formula  system  theory  remark  result
polar orthorhombic (Pca21) ZrO2  film orientation (111), biaxial strain -3%, domain state: single, tensor axes: 1 = long axis, 3 = P direction from the fluorite reference  r2SCAN+rVV10  -  clamped-ion contribution to the piezoelectric constant e33 0.66 C m⁻²; internal-strain part of the piezoelectric stress constant e33 -3.40 C m⁻²; clamped-ion elastic constant C33 452 GPa
polar Pca2₁ HfO2 with cation-site fractions of 6.25% Y and 6.25% Ta  (001) film, 0% biaxial strain, Hf28Y2Ta2O64 SQS cell, single domain, axis 1 = long axis, axis 3 ∥ P (fluorite reference)  r2SCAN+rVV10  -  clamped-ion contribution to the piezoelectric constant e33 0.62 C m⁻²; internal-strain part of the piezoelectric stress constant e33 -2.05 C m⁻²; clamped-ion elastic constant C33 451 GPa
wurtzite AlN alloyed with B at 8.33% of cation sites, with B filling contiguous (0001) planes in turn  variable-cell relaxation to zero stress, Al44B4N48 supercell, single-domain state  r2SCAN+rVV10  -  clamped-ion contribution to the piezoelectric constant e33 -0.45 C m⁻²; internal-strain part of the piezoelectric stress constant e33 1.96 C m⁻²; clamped-ion elastic constant C33 496 GPa
vacancy-compensated Gd-doped Pca2₁ ZrO2, Gd on 6.25% of cation sites and vacancies on 1.56% of O sites  (001) film, -3% biaxial strain, Zr30Gd2O63 SQS cell, single domain, axis 1 = long axis, axis 3 ∥ P (fluorite reference)  r2SCAN+rVV10  functionals disagree widely  clamped-ion contribution to the piezoelectric constant e33 0.66 C m⁻²; internal-strain part of the piezoelectric stress constant e33 -0.38 C m⁻²
wurtzite GaN doped with 33.3% Lu on the cation sites  fully relaxed, single Ga32Lu16N48 SQS, single domain  r2SCAN+rVV10  -  clamped-ion contribution to the piezoelectric constant e33 -0.79 C m⁻²; internal-strain part of the piezoelectric stress constant e33 2.55 C m⁻²; clamped-ion elastic constant C33 353 GPa
Ga-Gd co-doped wurtzite AlN with 12.5% Ga and 12.5% Gd on the cation sites  fully relaxed, single Al36Ga6Gd6N48 SQS, single domain  r2SCAN+rVV10  -  clamped-ion contribution to the piezoelectric constant e33 -0.58 C m⁻²; internal-strain part of the piezoelectric stress constant e33 2.09 C m⁻²; clamped-ion elastic constant C33 418 GPa
wurtzite AlN  (0001) film at 0% biaxial strain, single domain  r2SCAN+rVV10  -  clamped-ion contribution to the piezoelectric constant e33 -0.43 C m⁻²; internal-strain part of the piezoelectric stress constant e33 1.94 C m⁻²; clamped-ion elastic constant C33 474 GPa
vacancy-compensated Er-doped Pca2₁ HfO2, Er on 12.5% of cation sites and vacancies on 3.12% of O sites  cell and ions relaxed to zero stress, single Hf28Er4O62 SQS cell, single-domain state, 1 along the long axis, 3 along P measured from the fluorite phase  r2SCAN+rVV10  -  clamped-ion contribution to the piezoelectric constant e33 0.50 C m⁻²; internal-strain part of the piezoelectric stress constant e33 -1.20 C m⁻²; clamped-ion elastic constant C33 436 GPa
Mg-Mo co-doped wurtzite GaN with 12.5% Mg and 4.17% Mo on the cation sites  fully relaxed, single Ga40Mg6Mo2N48 SQS, single domain  r2SCAN+rVV10  -  clamped-ion contribution to the piezoelectric constant e33 -0.80 C m⁻²; internal-strain part of the piezoelectric stress constant e33 1.79 C m⁻²; clamped-ion elastic constant C33 426 GPa
wurtzite AlN with Mg on 16.7% of the cation sites and Ta on 8.33% of the cation sites  (0001) film at +1% biaxial strain, one quasi-random Al36Mg8Ta4N48 cell, single domain  r2SCAN+rVV10  -  clamped-ion contribution to the piezoelectric constant e33 -0.40 C m⁻²; internal-strain part of the piezoelectric stress constant e33 2.48 C m⁻²; clamped-ion elastic constant C33 409 GPa
polar orthorhombic (Pca21) Hf0.5Zr0.5O2 with In on 12.5% of the cation sites and Nb on 12.5% of the cation sites  stress-free, one quasi-random Hf12Zr12In4Nb4O64 cell, single domain, axis 1 the long one and 3 along the polarization as counted from fluorite  r2SCAN+rVV10  -  clamped-ion contribution to the piezoelectric constant e33 0.63 C m⁻²; internal-strain part of the piezoelectric stress constant e33 -2.38 C m⁻²; clamped-ion elastic constant C33 430 GPa
Mg-Zr co-doped wurtzite Al0.75Sc0.25N with 4.17% Mg and 4.17% Zr on the cation sites  fully relaxed, single Al32Sc12Zr2Mg2N48 SQS, single domain  r2SCAN+rVV10  -  clamped-ion contribution to the piezoelectric constant e33 -0.50 C m⁻²; internal-strain part of the piezoelectric stress constant e33 2.91 C m⁻²; clamped-ion elastic constant C33 372 GPa